gaseous Zn(SiMe3) (name: (trimethylsilyl)zinc) was studied in ωB97M-V//ωB97X-D3(BJ), where its Zn 4s character of the added electron's orbital in the geometry-optimised anion equals 37 %, its Si 3p character of the added electron's orbital in the geometry-optimised anion equals 24 %, its Si 3s character of the added electron's orbital in the geometry-optimised anion equals 14 %, its H 1s character of the added electron's orbital in the geometry-optimised anion equals 4 %, its fraction of the relaxed anion's excess-electron orbital outside the occupied free-atom shells equals 18 % and its RMS orbital radius of the additional electron in the relaxed negative ion equals 2.6 Å. Within ωB97M-V//ωB97X-D3(BJ), gaseous Zn(SiCl3)Cl (name: chloro(trichlorosilyl)zinc) is found to have a Zn 4s character of the added electron's orbital in the geometry-optimised anion of 43 %, a Cl 3p character of the added electron's orbital in the geometry-optimised anion of 14 %, a Si 3s character of the added electron's orbital in the geometry-optimised anion of 14 %, a Si 3p character of the added electron's orbital in the geometry-optimised anion of 8 %, a fraction of the relaxed anion's excess-electron orbital outside the occupied free-atom shells of 19 % and an RMS orbital radius of the additional electron in the relaxed negative ion of 2.3 Å. gaseous ZnMe(SiMe3) (name: methyl(trimethylsilyl)zinc) was studied in ωB97M-V//ωB97X-D3(BJ) (remark: the ion is at best metastable), where its Zn 4s character of the added electron's orbital in the geometry-optimised anion equals 24 %, its Si 3p character of the added electron's orbital in the geometry-optimised anion equals 11 %, its C 2p character of the added electron's orbital in the geometry-optimised anion equals 6 %, its Si 3s character of the added electron's orbital in the geometry-optimised anion equals 5 %, its fraction of the relaxed anion's excess-electron orbital outside the occupied free-atom shells equals 49 % and its RMS orbital radius of the additional electron in the relaxed negative ion equals 2.9 Å. gaseous ZnH(NH2) (name: amidohydridozinc) was studied in ωB97M-V//ωB97X-D3(BJ) (remark: more diffuse functions might bind the anion more; the ion is at best metastable), where its Zn 4s character of the added electron's orbital in the geometry-optimised anion equals 30 %, its H 1s character of the added electron's orbital in the geometry-optimised anion equals 14 %, its fraction of the relaxed anion's excess-electron orbital outside the occupied free-atom shells equals 49 % and its RMS orbital radius of the additional electron in the relaxed negative ion equals 2.7 Å. Within ωB97M-V//ωB97X-D3(BJ), gaseous ZnCl(NEtMe) (name: chloro(ethylmethylamido)zinc) is found to have a Zn 4s character of the added electron's orbital in the geometry-optimised anion of 53 %, a Cl 3p character of the added electron's orbital in the geometry-optimised anion of 9 %, a N 2p character of the added electron's orbital in the geometry-optimised anion of 7 %, a N 2s character of the added electron's orbital in the geometry-optimised anion of 4 %, a fraction of the relaxed anion's excess-electron orbital outside the occupied free-atom shells of 23 % and an RMS orbital radius of the additional electron in the relaxed negative ion of 2.1 Å. Within ωB97M-V//ωB97X-D3(BJ), gaseous ZnEtCl (name: chloro(ethyl)zinc) is found to have a Zn 4s character of the added electron's orbital in the geometry-optimised anion of 45 %, a C 2p character of the added electron's orbital in the geometry-optimised anion of 14 %, a Cl 3p character of the added electron's orbital in the geometry-optimised anion of 6 %, a C 2s character of the added electron's orbital in the geometry-optimised anion of 5 %, a fraction of the relaxed anion's excess-electron orbital outside the occupied free-atom shells of 27 % and an RMS orbital radius of the additional electron in the relaxed negative ion of 2.3 Å. gaseous ZnHF (name: fluorohydridozinc) was studied in ωB97M-V//ωB97X-D3(BJ), where its Zn 4s character of the added electron's orbital in the geometry-optimised anion equals 40 %, its H 1s character of the added electron's orbital in the geometry-optimised anion equals 21 %, its F 2p character of the added electron's orbital in the geometry-optimised anion equals 4 %, its fraction of the relaxed anion's excess-electron orbital outside the occupied free-atom shells equals 33 % and its RMS orbital radius of the additional electron in the relaxed negative ion equals 2.2 Å. Within ωB97M-V//ωB97X-D3(BJ), gaseous Zn(iBu) (name: isobutylzinc) is found to have a Zn 4s character of the added electron's orbital in the geometry-optimised anion of 46 %, a C 2p character of the added electron's orbital in the geometry-optimised anion of 28 %, a C 2s character of the added electron's orbital in the geometry-optimised anion of 6 %, a fraction of the relaxed anion's excess-electron orbital outside the occupied free-atom shells of 17 % and an RMS orbital radius of the additional electron in the relaxed negative ion of 2.4 Å. gaseous Zn(OH)(iPr-amd) (name: (N,N'-diisopropylacetamidinato)(hydroxo)zinc) was studied in ωB97M-V//ωB97X-D3(BJ) (remark: the ion is at best metastable), where its Zn 4s character of the added electron's orbital in the geometry-optimised anion equals 49 %, its O 2p character of the added electron's orbital in the geometry-optimised anion equals 7 %, its N 2p character of the added electron's orbital in the geometry-optimised anion equals 7 %, its fraction of the relaxed anion's excess-electron orbital outside the occupied free-atom shells equals 31 % and its RMS orbital radius of the additional electron in the relaxed negative ion equals 2.3 Å. gaseous ZnCl2(SMe2) (name: dichloro(dimethyl sulfide)zinc) was studied in ωB97M-V//ωB97X-D3(BJ), where its Zn 4s character of the added electron's orbital in the geometry-optimised anion equals 54 %, its Cl 3p character of the added electron's orbital in the geometry-optimised anion equals 17 %, its S 3p character of the added electron's orbital in the geometry-optimised anion equals 4 %, its fraction of the relaxed anion's excess-electron orbital outside the occupied free-atom shells equals 20 % and its RMS orbital radius of the additional electron in the relaxed negative ion equals 2.2 Å. Within ωB97M-V//ωB97X-D3(BJ), gaseous ZnMe(NCO) (name: (isocyanato)(methyl)zinc) is found to have a Zn 4s character of the added electron's orbital in the geometry-optimised anion of 47 %, a C 2p character of the added electron's orbital in the geometry-optimised anion of 13 %, a C 2s character of the added electron's orbital in the geometry-optimised anion of 5 %, a fraction of the relaxed anion's excess-electron orbital outside the occupied free-atom shells of 29 % and an RMS orbital radius of the additional electron in the relaxed negative ion of 2.3 Å. gaseous ZnEt(NMe2) (name: (dimethylamido)(ethyl)zinc) was studied in ωB97M-V//ωB97X-D3(BJ) (remark: the ion is at best metastable), where its Zn 4s character of the added electron's orbital in the geometry-optimised anion equals 40 %, its C 2p character of the added electron's orbital in the geometry-optimised anion equals 10 %, its C 2s character of the added electron's orbital in the geometry-optimised anion equals 5 %, its fraction of the relaxed anion's excess-electron orbital outside the occupied free-atom shells equals 38 % and its RMS orbital radius of the additional electron in the relaxed negative ion equals 2.5 Å. Within ωB97M-V//ωB97X-D3(BJ), gaseous Zn(NHMe)2 (name: bis(methylamido)zinc) (remark: the ion is at best metastable) is found to have a Zn 4s character of the added electron's orbital in the geometry-optimised anion of 44 %, a N 2p character of the added electron's orbital in the geometry-optimised anion of 12 %, a N 2s character of the added electron's orbital in the geometry-optimised anion of 6 %, a fraction of the relaxed anion's excess-electron orbital outside the occupied free-atom shells of 34 % and an RMS orbital radius of the additional electron in the relaxed negative ion of 2.4 Å. gaseous Zn(NHtBu)2 (name: bis(tert-butylamido)zinc) was studied in ωB97M-V//ωB97X-D3(BJ) (remark: the ion is at best metastable), where its Zn 4s character of the added electron's orbital in the geometry-optimised anion equals 43 %, its N 2p character of the added electron's orbital in the geometry-optimised anion equals 14 %, its N 2s character of the added electron's orbital in the geometry-optimised anion equals 5 %, its fraction of the relaxed anion's excess-electron orbital outside the occupied free-atom shells equals 32 % and its RMS orbital radius of the additional electron in the relaxed negative ion equals 2.4 Å. Within ωB97M-V//ωB97X-D3(BJ), gaseous ZnMe(NiPr2) (name: (diisopropylamido)(methyl)zinc) (remark: the ion is at best metastable) is found to have a Zn 4s character of the added electron's orbital in the geometry-optimised anion of 37 %, a C 2p character of the added electron's orbital in the geometry-optimised anion of 9 %, a C 2s character of the added electron's orbital in the geometry-optimised anion of 5 %, a fraction of the relaxed anion's excess-electron orbital outside the occupied free-atom shells of 40 % and an RMS orbital radius of the additional electron in the relaxed negative ion of 2.6 Å. gaseous ZnHPh (name: hydrido(phenyl)zinc) was studied in ωB97M-V//ωB97X-D3(BJ) (remark: the ion is at best metastable), where its Zn 4s character of the added electron's orbital in the geometry-optimised anion equals 32 %, its H 1s character of the added electron's orbital in the geometry-optimised anion equals 13 %, its C 2p character of the added electron's orbital in the geometry-optimised anion equals 8 %, its C 2s character of the added electron's orbital in the geometry-optimised anion equals 5 %, its fraction of the relaxed anion's excess-electron orbital outside the occupied free-atom shells equals 42 % and its RMS orbital radius of the additional electron in the relaxed negative ion equals 2.4 Å. Within ωB97M-V//ωB97X-D3(BJ), gaseous Zn(NHMe) (name: (methylamido)zinc) is found to have a Zn 4s character of the added electron's orbital in the geometry-optimised anion of 67 %, a N 2p character of the added electron's orbital in the geometry-optimised anion of 11 %, a N 2s character of the added electron's orbital in the geometry-optimised anion of 7 %, a fraction of the relaxed anion's excess-electron orbital outside the occupied free-atom shells of 12 % and an RMS orbital radius of the additional electron in the relaxed negative ion of 2.1 Å. gaseous Zn(SiH3) (name: (silyl)zinc) was studied in ωB97M-V//ωB97X-D3(BJ), where its Zn 4s character of the added electron's orbital in the geometry-optimised anion equals 41 %, its Si 3p character of the added electron's orbital in the geometry-optimised anion equals 32 %, its Si 3s character of the added electron's orbital in the geometry-optimised anion equals 13 %, its fraction of the relaxed anion's excess-electron orbital outside the occupied free-atom shells equals 11 % and its RMS orbital radius of the additional electron in the relaxed negative ion equals 2.5 Å. gaseous ZnEtI (name: ethyliodozinc) was studied in ωB97M-V//ωB97X-D3(BJ), where its Zn 4s character of the added electron's orbital in the geometry-optimised anion equals 45 %, its C 2p character of the added electron's orbital in the geometry-optimised anion equals 14 %, its I 5p character of the added electron's orbital in the geometry-optimised anion equals 10 %, its C 2s character of the added electron's orbital in the geometry-optimised anion equals 5 %, its fraction of the relaxed anion's excess-electron orbital outside the occupied free-atom shells equals 24 % and its RMS orbital radius of the additional electron in the relaxed negative ion equals 2.4 Å. gaseous ZnEt(NEtMe) (name: ethyl(ethylmethylamido)zinc) was studied in ωB97M-V//ωB97X-D3(BJ) (remark: the ion is at best metastable), where its Zn 4s character of the added electron's orbital in the geometry-optimised anion equals 35 %, its C 2p character of the added electron's orbital in the geometry-optimised anion equals 9 %, its C 2s character of the added electron's orbital in the geometry-optimised anion equals 5 %, its fraction of the relaxed anion's excess-electron orbital outside the occupied free-atom shells equals 43 % and its RMS orbital radius of the additional electron in the relaxed negative ion equals 2.6 Å. Within ωB97M-V//ωB97X-D3(BJ), gaseous Zn(iPr)2 (name: diisopropylzinc) (remark: the ion is at best metastable) is found to have a Zn 4s character of the added electron's orbital in the geometry-optimised anion of 31 %, a C 2p character of the added electron's orbital in the geometry-optimised anion of 15 %, a C 2s character of the added electron's orbital in the geometry-optimised anion of 7 %, a fraction of the relaxed anion's excess-electron orbital outside the occupied free-atom shells of 45 % and an RMS orbital radius of the additional electron in the relaxed negative ion of 2.8 Å. Within ωB97M-V//ωB97X-D3(BJ), gaseous Zn(SMe) (name: (methanethiolato)zinc) is found to have a Zn 4s character of the added electron's orbital in the geometry-optimised anion of 48 %, a S 3p character of the added electron's orbital in the geometry-optimised anion of 40 %, a fraction of the relaxed anion's excess-electron orbital outside the occupied free-atom shells of 8 % and an RMS orbital radius of the additional electron in the relaxed negative ion of 2.4 Å. Within ωB97M-V//ωB97X-D3(BJ), gaseous Zn(OSiMe3)2 (name: bis(trimethylsiloxo)zinc) is found to have a Zn 4s character of the added electron's orbital in the geometry-optimised anion of 59 %, an O 2p character of the added electron's orbital in the geometry-optimised anion of 14 %, an O 2s character of the added electron's orbital in the geometry-optimised anion of 4 %, a fraction of the relaxed anion's excess-electron orbital outside the occupied free-atom shells of 20 % and an RMS orbital radius of the additional electron in the relaxed negative ion of 2.0 Å. gaseous Zn(OH)(Me-amd) (name: (N,N'-dimethylacetamidinato)(hydroxo)zinc) was studied in ωB97M-V//ωB97X-D3(BJ) (remark: the ion is at best metastable), where its Zn 4s character of the added electron's orbital in the geometry-optimised anion equals 45 %, its O 2p character of the added electron's orbital in the geometry-optimised anion equals 7 %, its N 2p character of the added electron's orbital in the geometry-optimised anion equals 6 %, its fraction of the relaxed anion's excess-electron orbital outside the occupied free-atom shells equals 35 % and its RMS orbital radius of the additional electron in the relaxed negative ion equals 2.4 Å. Within ωB97M-V//ωB97X-D3(BJ), gaseous Zn(allyl)Me (name: (allyl)(methyl)zinc) (remark: the ion is at best metastable) is found to have a Zn 4s character of the added electron's orbital in the geometry-optimised anion of 33 %, a C 2p character of the added electron's orbital in the geometry-optimised anion of 17 %, a C 2s character of the added electron's orbital in the geometry-optimised anion of 6 %, a fraction of the relaxed anion's excess-electron orbital outside the occupied free-atom shells of 42 % and an RMS orbital radius of the additional electron in the relaxed negative ion of 2.9 Å. Within ωB97M-V//ωB97X-D3(BJ), gaseous ZnEt(OH) (name: ethyl(hydroxo)zinc) (remark: the ion is at best metastable) is found to have a Zn 4s character of the added electron's orbital in the geometry-optimised anion of 35 %, a C 2p character of the added electron's orbital in the geometry-optimised anion of 9 %, an O 2p character of the added electron's orbital in the geometry-optimised anion of 5 %, a C 2s character of the added electron's orbital in the geometry-optimised anion of 4 %, a fraction of the relaxed anion's excess-electron orbital outside the occupied free-atom shells of 43 % and an RMS orbital radius of the additional electron in the relaxed negative ion of 2.8 Å. gaseous ZnH(SiH3) (name: hydrido(silyl)zinc) was studied in ωB97M-V//ωB97X-D3(BJ), where its Zn 4s character of the added electron's orbital in the geometry-optimised anion equals 27 %, its Si 3p character of the added electron's orbital in the geometry-optimised anion equals 15 %, its H 1s character of the added electron's orbital in the geometry-optimised anion equals 14 %, its Si 3s character of the added electron's orbital in the geometry-optimised anion equals 5 %, its fraction of the relaxed anion's excess-electron orbital outside the occupied free-atom shells equals 39 % and its RMS orbital radius of the additional electron in the relaxed negative ion equals 2.5 Å. gaseous ZnMe(OMe) (name: methoxo(methyl)zinc) was studied in ωB97M-V//ωB97X-D3(BJ) (remark: the ion is at best metastable), where its Zn 4s character of the added electron's orbital in the geometry-optimised anion equals 40 %, its C 2p character of the added electron's orbital in the geometry-optimised anion equals 10 %, its C 2s character of the added electron's orbital in the geometry-optimised anion equals 5 %, its O 2p character of the added electron's orbital in the geometry-optimised anion equals 5 %, its fraction of the relaxed anion's excess-electron orbital outside the occupied free-atom shells equals 36 % and its RMS orbital radius of the additional electron in the relaxed negative ion equals 2.6 Å.